Computed values

formula	space group	method	largest spin magnetic moment in an atom-centered sphere [μB]	energy of the most stable non-altermagnetic spin configuration with respect to the most stable altermagnetic one [meV per magnetic atom]
NaMnVO4	Pnma	r2SCAN+U	4.13	-1.2